DFT (PBEsol) run on Ta3W13 (Amm2, No. 38), under an applied pressure of 10 GPa finished: density of states within about 0.4 eV of the Fermi energy = 0.404 states/eV per atom